When Li3MnPtO6 [C2] is calculated with DFT-r2SCAN, the hole mass (at 2° from the normal to the bc plane) is 5.9 m_e, the hole mass (at 2° from c) is 15 m_e and the hole mass (along b) is 20 m_e.
When SrCuZn(PO4)2 [P-1] is calculated with DFT-r2SCAN, the hole mass (at 2° from a) is 2.9 m_e and the hole mass (at 12° from b) is 46 m_e.
We ran DFT-r2SCAN on Ba2CaCuGa2F14 [C2/c] and found that its hole mass (along b) is 17 m_e.
When SrRuO4 [I41/a] is calculated with DFT-r2SCAN, the hole mass (in the ab plane) is 16 m_e and the hole mass (along c) is 4.8 m_e.
When CaAg3Cl6 [P-1] is calculated with r2SCAN+rVV10, the hole mass (at 17° from [10−1]) is 4.0 m_e, the hole mass (at 14° from [111]) is 7.0 m_e and the hole mass (at 24° from the normal to the ac plane) is 28 m_e.
When Li2Ti3O7 (lithium trititanate) [P21/m] is calculated with DFT-r2SCAN, the hole mass (along b) is 5.1 m_e, the hole mass (at 4° from the normal to the bc plane) is 8.3 m_e and the hole mass (at 4° from c) is 11 m_e.
We ran r2SCAN+rVV10 on HgGeSe [P3m1] and found that its hole mass (in the ab plane) is 2.3 m_e and its hole mass (along c) is 0.10 m_e.
When KPd2O3 [R-3m] is calculated with DFT-r2SCAN, the hole mass (in the ab plane) is 1.6 m_e.
When Mg6Ge2Si [Immm] is calculated with DFT-r2SCAN, the hole mass (along a) is 0.36 m_e, the hole mass (along b) is 0.36 m_e and the hole mass (along c) is 0.37 m_e.
When Hg3SnO2F6 [P-3m1] is calculated with r2SCAN+rVV10, the hole mass (in the ab plane) is 3.4 m_e and the hole mass (along c) is 6.4 m_e.
When ScPSe2S2 [P-1] is calculated with r2SCAN+rVV10, the hole mass (at 17° from the normal to the ac plane) is 1.0 m_e, the hole mass (at 22° from [1−1−1]) is 3.9 m_e and the hole mass (at 21° from a) is 5.3 m_e.
We ran r2SCAN+rVV10 on KNaTeBr6 [P312] and found that its hole mass (in the ab plane) is 9.3 m_e and its hole mass (along c) is 2.8 m_e.
When Fr2OsF6 [P-3m1] is calculated with DFT-r2SCAN, the hole mass (in the ab plane) is 32 m_e.
We ran r2SCAN+U on FeRhF6 [R-3] and found that its hole mass (in the ab plane) is 11 m_e and its hole mass (along c) is 6.1 m_e.
We ran DFT-r2SCAN on Zn2Ti3O8 [C2/m] and found that its hole mass (at 15° from a) is 1.3 m_e, its hole mass (at 15° from the normal to the ab plane) is 2.5 m_e and its hole mass (along b) is 6.0 m_e.
We ran DFT-r2SCAN on CuSnF6 [P-1] and found that its hole mass (at 21° from the normal to the ab plane) is 5.3 m_e and its hole mass (along a) is 25 m_e.